## Ga₃AlP₂Sb₂ (#160), +2.4% [112̄0] uniaxial strain
r²SCAN results
lowest zone-centre optic mode frequency (negative when imaginary): 42.90 cm^-1

## Au2BrI (P-421m)
r²SCAN+D3(BJ) results
lowest zone-centre optic mode frequency (negative when imaginary): 19.53 cm^-1

## CsRbLa₂O₄ (#187)
PET-OMat-S+D3(BJ) (machine-learned potential) results
lowest zone-centre optic mode frequency (negative when imaginary): 35.11 cm^-1
mean phonon thermal conductivity κ_ph at a temperature of 300 K: 3.913 W/(m·K)
κ_L perpendicular to c at 300 K: 4.983 W/(m·K)
c-axis κ_lat at 300 K: 1.772 W/(m·K)
direction-averaged lattice contribution to the thermal conductivity at 300 K with every element isotopically pure: 3.922 W/(m·K)

## YCo₂P₂ (#139)
HSE results
lowest zone-centre optic mode frequency (negative when imaginary): 173.4 cm^-1